Relaxed structures from a DFT study of the reaction H2O* → OH* + H* on Ir(211) precovered with 1.6 acac per nm²

They can include metastable forms and reference structures, such as a clean host or a free molecule. Learned potentials proposed many of the starting structures, and made any amorphous part.

A slab (C15H21Ir120O6), relaxed in rev-vdW-DF2 with the first 60 atoms held:
162
Lattice="13.643 0 0 -2.7286 13.3674 0 0 0 27.5" pbc="T T F"
Ir 6.822 0 6
Ir -0.273 1.337 6
Ir 6.276 2.674 6
Ir -0.819 4.01 6
Ir 5.73 5.347 6
Ir -1.364 6.684 6
Ir 5.184 8.02 6
Ir -1.91 9.357 6
Ir 4.639 10.694 6
Ir -2.456 12.031 6
Ir 2.183 0.446 6.788
Ir 8.732 1.782 6.788
Ir 1.637 3.119 6.788
Ir 8.186 4.456 6.788
Ir 1.091 5.792 6.788
Ir 7.64 7.129 6.788
Ir 0.546 8.466 6.788
Ir 7.094 9.803 6.788
Ir 0 11.139 6.788
Ir 6.549 12.476 6.788
Ir 11.187 0.891 7.575
Ir 4.093 2.228 7.575
Ir 10.642 3.565 7.575
Ir 3.547 4.901 7.575
Ir 10.096 6.238 7.575
Ir 3.002 7.575 7.575
Ir 9.55 8.912 7.575
Ir 2.456 10.248 7.575
Ir 9.004 11.585 7.575
Ir 1.91 12.922 7.575
Ir 0 0 8.363
Ir 6.549 1.337 8.363
Ir -0.546 2.674 8.363
Ir 6.003 4.01 8.363
Ir -1.091 5.347 8.363
Ir 5.457 6.684 8.363
Ir -1.637 8.02 8.363
Ir 4.912 9.357 8.363
Ir -2.183 10.694 8.363
Ir 4.366 12.031 8.363
Ir 9.004 0.446 9.151
Ir 1.91 1.782 9.151
Ir 8.459 3.119 9.151
Ir 1.364 4.456 9.151
Ir 7.913 5.792 9.151
Ir 0.819 7.129 9.151
Ir 7.367 8.466 9.151
Ir 0.273 9.803 9.151
Ir 6.822 11.139 9.151
Ir -0.273 12.476 9.151
Ir 4.366 0.891 9.938
Ir 10.914 2.228 9.938
Ir 3.82 3.565 9.938
Ir 10.369 4.901 9.938
Ir 3.274 6.238 9.938
Ir 9.823 7.575 9.938
Ir 2.729 8.912 9.938
Ir 9.277 10.248 9.938
Ir 2.183 11.585 9.938
Ir 8.732 12.922 9.938
Ir 13.339 1.328 10.721
Ir 6.25 2.674 10.714
Ir 12.796 4.005 10.713
Ir 5.7 5.345 10.722
Ir 12.256 6.684 10.71
Ir 5.16 8.017 10.713
Ir 11.698 9.349 10.718
Ir 4.612 10.685 10.721
Ir 11.155 12.03 10.722
Ir 4.071 13.362 10.709
Ir 8.711 1.772 11.448
Ir 8.159 4.448 11.447
Ir 2.156 0.443 11.454
Ir 1.603 3.112 11.458
Ir 1.068 5.786 11.455
Ir 7.616 7.126 11.451
Ir 0.507 8.464 11.467
Ir 7.064 9.807 11.482
Ir -0.042 11.133 11.458
Ir 6.525 12.466 11.485
Ir 11.192 0.9 12.346
Ir 4.098 2.229 12.296
Ir 10.641 3.553 12.296
Ir 3.565 4.866 12.303
Ir 10.105 6.235 12.265
Ir 3.009 7.573 12.26
Ir 9.563 8.9 12.322
Ir 2.46 10.284 12.299
Ir 8.999 11.583 12.292
Ir 1.91 12.925 12.261
Ir 0.019 0.003 13.14
Ir 6.544 1.342 13.111
Ir 13.095 2.678 13.111
Ir 6.017 4.011 13.145
Ir -1.07 5.357 13.096
Ir 5.457 6.692 13.147
Ir 12.002 8.022 13.131
Ir 4.91 9.343 13.12
Ir -2.182 10.686 13.12
Ir 4.366 12.036 13.107
Ir 7.864 5.785 13.748
Ir 8.949 0.479 13.769
Ir 1.853 1.798 13.769
Ir 8.415 3.099 13.761
Ir 1.349 4.463 13.78
Ir 0.797 7.125 13.78
Ir 7.372 8.446 13.774
Ir 0.286 9.817 13.794
Ir 6.788 11.128 13.833
Ir -0.31 12.454 13.766
Ir 4.277 0.869 14.53
Ir 10.317 4.912 14.514
Ir 3.172 6.248 14.503
Ir 2.642 8.862 14.507
Ir 10.873 2.245 14.579
Ir 3.752 3.561 14.559
Ir 9.739 7.528 14.593
Ir 9.243 10.229 14.55
Ir 2.116 11.571 14.589
Ir 8.647 12.907 14.59
O 6.247 11.097 15.904
H 7.253 0.845 16.282
C 5.173 0.327 16.382
H -0.02 4.067 16.35
O 2.623 12.342 16.389
H -0.344 2.32 16.502
C 11.124 4.958 16.483
C 9.791 5.538 16.547
H 11.955 5.67 16.539
O 9.744 6.908 16.511
O 9.358 10.669 16.491
C 9.271 12.019 16.535
C 3.777 0.808 16.586
O 3.669 3.219 16.63
C 11.525 3.552 16.562
H -2.275 12.455 16.579
C 7.949 12.667 16.586
O 10.692 2.541 16.665
H 6.198 2.193 16.779
C -0.656 3.315 16.843
H 7.675 5.241 16.764
C 6.739 11.852 16.773
H 3.099 0.006 16.907
C 6.362 1.111 16.872
H 8.672 3.794 17.143
H 10.669 0.237 17.155
H 13.062 0.396 17.24
C 3.475 2.102 17.192
C 8.613 4.887 17.218
C 10.467 12.677 17.171
H 6.551 0.859 17.931
H -0.502 3.396 17.935
H 5.029 11.516 18.02
C 6.061 11.878 18.108
H 10.606 12.259 18.183
H 8.612 5.18 18.283
H 1.824 1.72 18.479
H 6.086 12.889 18.538
C 2.85 2.121 18.555
H 6.622 11.217 18.791
H 2.803 3.145 18.943
H 3.396 1.467 19.251
